Computed values

At the LDA level, Cd2SSe (space group Pmn21) shows a theoretical band gap of 0.57 eV.
At the PBE level, HfTiVN3 (space group I4mm) (biaxial ε∥ = +2.4%, (001) plane) shows a theoretical band gap of 0.00 eV.
According to PBEsol, BiTiO3 (space group R3m) has a theoretical band gap of 0.00 eV.
At the PBE level, a sheet of CrBi2S2Te2 (+1.5% biaxial strain in its plane) shows a theoretical band gap of 0.00 eV.
At the HSE06@PBE level, a sheet of Sn3Se4S2 shows a theoretical band gap of 1.69 eV.
According to AM05, Pd2GeSi (space group P21/m) has a theoretical band gap of 0.00 eV.
At the r2SCAN level, Nb3CrN4 (space group Imm2) (-1.5% biaxial strain in the (010) plane) shows a theoretical band gap of 0.00 eV.
At the HSEsol level, Sc2InN3 (space group P4/mmm) (+4.5% uniaxial strain along [001]) (remark: doubtful: the step to a band edge, which was taken from another method's bands, may not hold here) shows a theoretical band gap of 1.18 eV.
According to PBE, In2AlP2As (space group P-3m1) has a theoretical band gap of 0.00 eV.
According to PBEsol, CoAl (space group Pm-3m) (in the IrAl lattice) has a theoretical band gap of 0.00 eV. When unstrained CoAl (Pm-3m) is measured, the band gap is 0 eV (metallic, no gap).
At the PBE0 level, In7PAs6 (space group R3) shows a theoretical band gap of 1.19 eV.
At the AM05 level, half-Heusler TiNiSb shows a theoretical band gap of 0.00 eV.